* In2SbAs (space group P-4m2, No. 115), neutral vacant antimony site (VSb), 32-atom cell: r2SCAN meta-GGA calculated gap between filled and empty levels 0.000 eV
* Mo4S3Se5 (space group P3m1, No. 156), substitutional phosphorus impurity at the sulfur site (PS) (site 1 of 3), 11.1% P: DFT-LDA calculated gap between filled and empty levels 0.000 eV
* GaAlN2 (space group P3m1), neutral Ga vacancy (site 1 of 2), 32-atom cell: HSE06 hybrid DFT calculated gap between filled and empty levels 1.111 eV, net spin moment of the cell 3 μB, largest spin moment on one atom 0.552 μB
* Ga2TeSe (space group P3m1, No. 156): DFT-LDA calculated gap between filled and empty levels 0.193 eV
* Ge3Si (space group R-3m, No. 166): DFT (PBEsol) calculated gap between filled and empty levels 0.198 eV
* In3NP2 (space group Pm, No. 6), substitutional oxygen impurity at the nitrogen site (ON) (site 2 of 2), 1 in 4: DFT (PBEsol) calculated gap between filled and empty levels 0.000 eV
* tetradymite-type Sb2SeTe2 (space group R-3m, No. 166), under -0.8% of biaxial strain in the (0001) plane (on the ordered crystal's own axes): DFT-LDA calculated gap between filled and empty levels 0.043 eV
* In2SeS, substitutional antimony impurity at the selenium site (SbSe) in a sheet, 11.1% Sb: HSEsol (remark: doubtful: the step to a band edge, which was taken from another method's bands, may not hold here) calculated gap between filled and empty levels 0.222 eV
* LiSbS3 (space group R3c, No. 161), neutral native sulfur interstitial (S(i)), 30-atom cell: WC calculated gap between filled and empty levels 0.000 eV
* BN, substitutional silicon impurity at the boron site (SiB) in a sheet, 1 in 16: DFT-LDA calculated gap between filled and empty levels 1.367 eV
* Bi2TeI (space group R-3m, No. 166), substitutional lead impurity at the bismuth site (PbBi) (6-fold site), under -1.6% of biaxial strain in the (0001) plane (on the ordered crystal's own axes), 6.25% Pb: rVV10 calculated gap between filled and empty levels 0.000 eV
* SnSi5Ge6 (space group P31m, No. 157), substitutional antimony impurity at the germanium site (SbGe) (site 3 of 3), 1 in 18: vdW-DF-cx calculated gap between filled and empty levels 0.000 eV
* GaInPAs (space group R3m, No. 160): DFT (PBE) calculated gap between filled and empty levels 0.158 eV
* GaAlNP (space group R3m, No. 160): AM05 calculated gap between filled and empty levels 0.000 eV
* AlSc2YN4 (space group P2/m, No. 10), substitutional zirconium impurity at the yttrium site (ZrY), 1 in 4: DFT-LDA calculated gap between filled and empty levels 0.000 eV
* Sn5S2Se3 (space group C2/m, No. 12): PW91 calculated gap between filled and empty levels 0.040 eV
* Sn2GeSi (space group R3m), neutral Sn-on-Ge antisite, 28-atom cell: PBE+D3 calculated gap between filled and empty levels 0.000 eV
* Al2SeS (space group R3m, No. 160), neutral selenium on the sulfur site (SeS) (site 2 of 2), 32-atom cell: PBE+D3(BJ) calculated gap between filled and empty levels 1.188 eV
* Bi2NiPdY2 (space group R3m, No. 160), substitutional gold impurity at the nickel site (AuNi), 1 in 4: DFT (PBE) calculated gap between filled and empty levels 0.000 eV
* Sb4SSe5, neutral Se vacancy (site 1 of 3) in a sheet, 20-atom cell: DFT (PBEsol) calculated gap between filled and empty levels 0.000 eV
* ZnCdO2 (space group P3m1, No. 156), substitutional aluminum impurity at the zinc site (AlZn) (site 2 of 3), 1 in 9: PW91 calculated gap between filled and empty levels 0.000 eV
* Al5GaSb6 (space group Pm, No. 6), neutral vacant antimony site (VSb) (site 3 of 6), 24-atom cell: PBE0 calculated gap between filled and empty levels 0.000 eV
* SiGe (space group R-3m), S substituting for Ge, 1 in 14: DFT (PBE) calculated gap between filled and empty levels 0.198 eV
* Al2Ga3As5 (space group R3m, No. 160), neutral vacant arsenic site (VAs) (site 3 of 5), 40-atom cell: DFT (PBE) calculated gap between filled and empty levels 0.000 eV